DFT results

We ran r²SCAN+rVV10 on FrRb3S2 in P-4m2, no. 115 and found that its E_f is -1.20 eV atom⁻¹.